Simulation summary

rocksalt zirconium mononitride by r2SCAN+rVV10 -> calculated VBM–CBM gap 0.00 eV; vs expt.: band gap = 0 eV (NaCl type, a metal, no gap)
CrF₃ (chromium trifluoride) (No. 63) by r2SCAN+U -> E_f -3.03 eV per atom; vs expt.: CrF3 (R-3c): formation enthalpy = -1173 kJ/mol, or -3.039 eV/atom (298 K)
Si₃(BO₃)₄ (No. 220) by r²SCAN -> mass per unit volume 2.02 g/cm^3, formation energy with respect to competing phases 28 meV/atom, atomisation energy per atom 6.58 eV per atom
Bi₂Mg₄O₉ (No. 165) by r²SCAN -> cell volume per atom 11.5 Å³/atom
YCuZnAsP (No. 156) by r²SCAN -> cell volume per atom 18.6 Å³/atom
CaPb₄Se₅ (No. 129) by r2SCAN's bands fitted to HSE06's (with spin-orbit coupling) -> HSE06 band gap of the underlying bands, including spin–orbit coupling 0.49 eV
Ru₂VO₆ (No. 136), u: 5.3, j: 0.67, double counting: following, bands: r2scan, kelvin: 600 by r2SCAN+DMFT at 600 K with U = 5.3 eV and J = 0.67 eV (remark: with mostly assumed scattering) -> paramagnetic-state electron thermal conductivity at 600 K from dynamical mean-field theory 8.0 W/mK
Zn₂AlO₂N (No. 36) by r2SCANh -> static dielectric constant ε_0 8.5
LiSc4B4O2N (P-3m1) by GGA-PBEsol -> K_0 160 GPa
Ir₃Sn₃Ge₄ (No. 229) by r²SCAN -> E_f -0.23 eV per atom
MgHgSeS (R3m) by r2SCAN+rVV10 -> cell volume per atom 25.7 Å³/atom
BaMg4SnBi2 (R-3m) by PBE0 -> calculated VBM–CBM gap 1.29 eV
vacancy-ordered double perovskite Rb2TiCl6 (Fm-3m) by r2SCAN+rVV10 -> magnetic moment 0.00 Bohr magnetons per atom
LaCr₇O₁₂ (No. 204) by r²SCAN -> cell volume per atom 10.1 Å³/atom
HfNbC (No. 31) by the Boltzmann equation for a metal (r2SCAN, scaled by Ziman's formula, with PBEsol's spin-orbit correction) -> electrical resistivity due to phonon scattering at 77 K in the Ziman approximation, using r2SCAN with any correction for spin-orbit interaction 4.14 μΩ cm
Cs₅SiBiAs₂ (No. 62) by r²SCAN -> lattice contribution to the thermal conductivity along a at 300 K (Boltzmann transport, r2SCAN functional) 0.15 W/mK, κ_L along b at 300 K (r2SCAN, phonon BTE) 0.28 W/mK, lattice contribution to the c-axis thermal conductivity at 300 K from Boltzmann transport theory at the r2SCAN level 0.19 W/mK, cutoff MFP giving half of the total lattice thermal conductivity at 300 K by the BTE with the r2SCAN meta-GGA 3.6 nm, direction-averaged phonon thermal conductivity of the isotopically pure crystal at 300 K from the Boltzmann transport equation with r2SCAN 0.21 W/mK, proportion of heat-carrying phonon scattering due to four-phonon interactions in an r2SCAN BTE calculation at 300 K 18.0 %
Co₂NiGe₆ (No. 164), spin-orbit: if heavy by anisotropic Eliashberg theory in r2SCAN -> anisotropic Eliashberg T_c (r2SCAN, with any spin-orbit correction) 0.2 K
NbV₃O₁₀ (No. 85) by r2SCAN+U -> E_f -2.47 eV per atom
TmAgTe₂ (No. 156) by r2SCAN+rVV10 -> cell volume per atom 30.6 Å³/atom
Pm2BiI2 (R-3m) by r²SCAN -> ħω_p (r²SCAN) 2.85 eV, r2SCAN resistivity of a square wire of width 8 nm at 300 K 52.2 μΩ cm, electrical resistivity due to phonon scattering at 77 K, calculated with Ziman's formula and the r2SCAN functional 11.06 μΩ cm, Drude transport lifetime τ_tr at T = 300 K 11.8 fs, r2SCAN relative temperature coefficient of the electron-phonon resistivity, d(ln ρ)/dT, at 300 K 0.342 % per K, r2SCAN electrical resistivity anisotropy ratio (max/min) 121.13
MgAl₂Se₄ (No. 166) by HSEsol -> magnetic moment 0.00 Bohr magnetons per atom
MgMoO4 (I4132) by r2SCAN+U -> formation energy with respect to competing phases 79 meV/atom
Bi₂MgTe₄ (No. 166), temperature: 300, bands: hse06, doping: 19 by Boltzmann transport at a constant relaxation time (r2SCAN's bands fitted to HSE06's, with spin-orbit coupling) -> CRTA Seebeck coefficient α at 300 K for 10¹⁹ cm⁻³ electron doping -110 uV/K, transport effective mass at an electron density of 10¹⁹ cm⁻³ and 300 K 0.20 mₑ, Fermi surface complexity factor at an electron concentration of 10¹⁹ cm⁻³ and 300 K 0.9, power factor S²σ at optimal electron doping at 300 K for a relaxation time of 10 fs 1.7 μW/(cm K²), peak thermoelectric power factor (PF) for electrons along the most favorable axis at 300 K with a constant relaxation time of 10 fs 2.6 μW/(cm K²), n-type PF_best/PF_worst at 300 K and the optimal doping for the best axis 51.2
Sr2CaTi3Pd6Sb6 (P-3m1) by r²SCAN -> K_0 77 GPa
BeTe (beryllium telluride) (No. 186), temperature: 300 by r²SCAN -> r2SCAN-BTE phonon thermal conductivity at 300 K, maximised over all directions 58.95 W/mK, direction-averaged phonon thermal conductivity of the isotopically pure crystal at 300 K from the Boltzmann transport equation with r2SCAN 102.00 W/mK, proportion of heat-carrying phonon scattering due to four-phonon interactions in an r2SCAN BTE calculation at 300 K 9.7 %, cutoff MFP giving half of the total lattice thermal conductivity at 300 K by the BTE with the r2SCAN meta-GGA 140.0 nm, lattice contribution to the thermal conductivity along a at 300 K (Boltzmann transport, r2SCAN functional) 58.95 W/mK, κ_L along b at 300 K (r2SCAN, phonon BTE) 58.95 W/mK
Lu₂TeS₂ (No. 71), gap: HSE06, wavelength: 589, thickness: 500 by an independent-particle absorption spectrum with spin-orbit coupling (r2SCAN, with HSE06's shift) -> calculated energy of the absorption threshold above the fundamental gap, including spin–orbit interaction 0.46 eV, real part of the complex refractive index at 589 nm including spin-orbit effects 2.81, SOC-included refractive-index anisotropy Δn at 589 nm 0.429
Zr₂InN (No. 194) by r²SCAN -> E_f -1.22 eV per atom
Li3In2AlTe6 (I-42d) by HSE -> calculated VBM–CBM gap 2.50 eV
RbWSbO6 (P4122) by r²SCAN -> E_f -2.08 eV per atom
BaLa₄Ti₄O₁₅ (No. 158) by r²SCAN -> static dielectric constant ε_0 69.3; vs expt.: BaLa4Ti4O15 (phase not stated): static permittivity = 46.3 (ceramic, at 5.15 GHz)
LaY₂Si₆N₁₁ (No. 100), (1 0 1) slab by r²SCAN -> surface energy σ 2.12 J m⁻²
Li₂BaSiS₄ (No. 121), (0 0 1) slab by r²SCAN -> surface energy σ 0.59 J m⁻²